Calculated properties

KZn₂Cd₂As₃ (space group #166) by BLYP -> density of states within about 0.2 eV of the Fermi level 0.113 states/eV per atom
TiNi₄Ga (space group #65), lattice parameters set to ScNi₄Ga values by r2SCAN+SOC -> density of states within about 0.2 eV of the Fermi level 0.807 states/eV per atom
BaLaIn₂ (space group #123) by r2SCAN+SOC -> density of states within about 0.2 eV of the Fermi level 0.595 states/eV per atom, mean Fermi velocity 4.760 10⁵ m/s
SrNi₂Si₂N (space group #139), uniaxial strain ∥ [100]: +3%, transverse dimensions constant by r2SCAN -> density of states within about 0.2 eV of the Fermi level 0.335 states/eV per atom, energy relative to the unstrained cell 7.108 meV/atom, uniaxial stress, positive in tension 5.181 GPa
LaScGa₂ (space group #123) by LDA -> density of states within about 0.2 eV of the Fermi level 0.637 states/eV per atom, mean Fermi velocity 3.580 10⁵ m/s
ZrAuCuAl (space group F-43m), on the lattice of ZrNiCuAl by HSE06 -> density of states within about 0.2 eV of the Fermi level 0.281 states/eV per atom
Nb₂P₃ (space group #187) by PBEsol -> density of states within about 0.2 eV of the Fermi level 0.529 states/eV per atom, shear modulus (Hill average) 83.51 GPa, Young's modulus (Hill average) 212.7 GPa, elastic constant C11 206.5 GPa, elastic constant C12 78.85 GPa, elastic constant C13 132.9 GPa
Pt5In (space group P-62m), +1.6% biaxial strain in the (0001) plane, other dimensions held by r2SCAN -> density of states within about 0.2 eV of the Fermi level 1.063 states/eV per atom, energy relative to the unstrained cell 11.91 meV/atom, mean in-plane stress, positive in tension 6.989 GPa
RhPtAl₂ (space group #65), lattice parameters set to RhNiAl₂ values by r2SCAN -> density of states within about 0.2 eV of the Fermi level 0.474 states/eV per atom, mean Fermi velocity 5.655 10⁵ m/s, Drude plasma energy (mean over directions) 6.266 eV, resistivity times mean free path, ρλ (mean over directions) 8.623 10⁻¹⁶ Ω m²
VTa₂W₃ (space group #123), lattice parameters set to TiTa₂W₃ values by AM05 -> density of states within about 0.2 eV of the Fermi level 0.841 states/eV per atom
Ag₆Si (space group #12) by r2SCAN+SOC -> density of states within about 0.2 eV of the Fermi level 0.242 states/eV per atom
B19 NbPt, +1.8% shear, axes [010] and [001] by SG4 -> density of states within about 0.2 eV of the Fermi level 0.835 states/eV per atom, mean Fermi velocity 4.090 10⁵ m/s, energy relative to the unstrained cell 1.304 meV/atom, shear stress 1.467 GPa
Mo₂BP (space group #194) by r2SCAN -> density of states within about 0.2 eV of the Fermi level 0.557 states/eV per atom
CSi₇ (space group #146) by r2SCAN -> density of states within about 0.2 eV of the Fermi level 0.095 states/eV per atom
VCoSb (space group F-43m), at 2.5 GPa by MS-PBEl -> density of states within about 0.2 eV of the Fermi level 1.015 states/eV per atom, mean Fermi velocity 1.266 10⁵ m/s, spin polarisation near the Fermi level 98.66 %, largest spin moment on one atom 1.361 μB
TaNb₂N₃ (space group #123) by MS1 -> density of states within about 0.2 eV of the Fermi level 0.753 states/eV per atom
Ga2AlPSb2 (space group P3m1), +1.5% uniaxial strain along [1-100], other dimensions held by PBEsol -> density of states within about 0.2 eV of the Fermi level 0.048 states/eV per atom, energy relative to the unstrained cell 1.819 meV/atom, uniaxial stress, positive in tension 1.496 GPa
inverse Heusler Fe₂CoGa by LDA -> density of states within about 0.2 eV of the Fermi level 0.878 states/eV per atom, mean Fermi velocity 2.904 10⁵ m/s, spin polarisation near the Fermi level -43.04 %, largest spin moment on one atom 2.664 μB
Ba₂TiTaO₆ (space group #225) by HSE06 -> density of states within about 0.2 eV of the Fermi level 0.193 states/eV per atom, shear modulus (Hill average) 105.9 GPa, Young's modulus (Hill average) 266.4 GPa, elastic constant C11 324.1 GPa, elastic constant C12 112.7 GPa, elastic constant C44 106.0 GPa
TaRuCo (space group P63/mmc), at 6 GPa by r2SCAN -> density of states within about 0.2 eV of the Fermi level 0.594 states/eV per atom
SrPdAuSi₂ (space group #119), uniaxially strained by -1.2% along [110] by PBEsol -> density of states within about 0.2 eV of the Fermi level 0.452 states/eV per atom, energy relative to the unstrained cell 0.732 meV/atom, uniaxial stress, positive in tension -1.012 GPa
Zr₂P₂O (space group #12), -3% biaxial strain parallel to (100) by HSE06 -> density of states within about 0.2 eV of the Fermi level 0.114 states/eV per atom, energy relative to the unstrained cell 25.79 meV/atom, mean in-plane stress, positive in tension -7.760 GPa
Pt₃Cu (space group #123) by WC+SOC -> density of states within about 0.2 eV of the Fermi level 1.293 states/eV per atom, mean Fermi velocity 3.142 10⁵ m/s
rhombohedral V₂O₃, uniaxially strained by +1.6% along [0001] by r2SCAN+rVV10 -> density of states within about 0.2 eV of the Fermi level 0.500 states/eV per atom, spin polarisation near the Fermi level 100 %, largest spin moment on one atom 1.658 μB; vs experimental value: unstrained V2O3 (R-3c): ordered moment 1.2 μB (for V)
PtPd₂ (space group #63), uniaxially strained by -3% along [001] by r2SCAN-L -> density of states within about 0.2 eV of the Fermi level 1.949 states/eV per atom, energy relative to the unstrained cell 2.316 meV/atom, uniaxial stress, positive in tension -1.727 GPa
LaInSi (space group Pmmm) by OFR2 -> density of states within about 0.2 eV of the Fermi level 0.383 states/eV per atom
Mg₆Ir₂Rh (space group #164) by LDA -> density of states within about 0.2 eV of the Fermi level 0.327 states/eV per atom
Nb3Bi (space group Pm-3n) by HSE06 -> density of states within about 0.2 eV of the Fermi level 0.203 states/eV per atom
HfGaAl₂ (space group #139) by HSE06 -> density of states within about 0.2 eV of the Fermi level 0.229 states/eV per atom, mean Fermi velocity 9.099 10⁵ m/s, shear modulus (Hill average) 88.91 GPa, Young's modulus (Hill average) 211.2 GPa, elastic constant C11 202.0 GPa, elastic constant C12 103.5 GPa
BaPdGa (space group #187) by r2SCAN -> density of states within about 0.2 eV of the Fermi level 0.818 states/eV per atom, mean Fermi velocity 4.167 10⁵ m/s, Drude plasma energy (mean over directions) 4.455 eV, Drude plasma energy (in the basal plane) 4.898 eV, Drude plasma energy (along c) 3.401 eV, resistivity times mean free path, ρλ (mean over directions) 15.25 10⁻¹⁶ Ω m²
Hf₃VSi₄ (space group #47) by r2SCAN -> density of states within about 0.2 eV of the Fermi level 0.495 states/eV per atom
In₂N (space group #166) by LDA (VWN) -> density of states within about 0.2 eV of the Fermi level 0.260 states/eV per atom